Computed values

[RPBE//rev-vdW-DF2] H₂O₂* → 2 OH* on O-precovered Mo(110) (10.7 O/nm²), surface cell area 1.12 nm² (remark: not checked against measurements; an adsorbed state may be short-lived; the layer has a lower arrangement that the search missed): ΔE_rxn (species adsorbed separately) = -4.68 eV
[rev-vdW-DF2] CH₂F₂(a) → CHF₂(a) + H(a) on the Rh(100) facet (remark: not checked against measurements): ΔE_rxn (species adsorbed separately) = -0.31 eV
[rev-vdW-DF2] the reaction SiClF2* → SiClF* + F* on Co/Si-terminated CoSi2(110) (remark: not checked against measurements): ΔE_rxn (species adsorbed separately) = 0.35 eV
[RPBE//rev-vdW-DF2] the reaction Al(N(CH3)2)2Cl* → Al(N(CH3)2)2* + Cl* on Al/Cu-terminated θ-CuAl2(101) (remark: this method puts whole depositions too far uphill): ΔE_rxn (species adsorbed separately) = 0.41 eV
[optB88-vdW//rev-vdW-DF2] reaction Ru(chd)(CO)3* → Ru(chd)(CO)2* + CO* on Ru(10-15), chd: 1,3-cyclohexadiene (remark: this method puts whole depositions too far uphill): ΔE_rxn (species adsorbed separately) = -1.28 eV
[optB88-vdW//rev-vdW-DF2] the reaction SiHI3* → SiHI2* + I* on Si-terminated HfSi(210) (axes b < c < a) (remark: not checked against measurements; an adsorbate has partly split): ΔE_rxn (species adsorbed separately) = -0.96 eV
[RPBE//rev-vdW-DF2] the reaction CH3NH2* → CH3NH* + H* on Al-terminated NiAl(100) (remark: not checked against measurements): ΔE_rxn (species adsorbed separately) = -0.75 eV
[RPBE//rev-vdW-DF2] reaction Pt(CH3)3(Cp)* → Pt(CH3)2(Cp)* + CH3* on Pt(111) (remark: this method puts whole depositions too far uphill; an adsorbate's ring lies on the surface, and has nearly left its metal): ΔE_rxn (species adsorbed separately) = -1.43 eV
[r2SCAN+rVV10//rev-vdW-DF2] CCOH(a) → CCO(a) + H(a) on the Ir(100) facet (remark: not checked against measurements): ΔE_rxn (species adsorbed separately) = -0.48 eV
[optB88-vdW//rev-vdW-DF2] reaction Al(dmap)* → Al* + dmap* on Al-terminated Ni2Al3(10-11), dmap: 1-dimethylamino-2-propoxide (remark: this method puts whole depositions too far uphill): ΔE_rxn (species adsorbed separately) = -0.39 eV
[RPBE//rev-vdW-DF2] reaction Ni(cyclo[C(CHCH3)CHCHCHCH])(EtCp)* → Ni(EtCp)* + cyclo[C(CHCH3)CHCHCHCH]* on Ni/Si-terminated NiSi(010) (axes b < a < c) (remark: this method puts whole depositions too far uphill; an adsorbate's ring lies on the surface, and has nearly left its metal; may include a sideways shift of the top layer, which this method favours): ΔE_rxn (species adsorbed separately) = -1.75 eV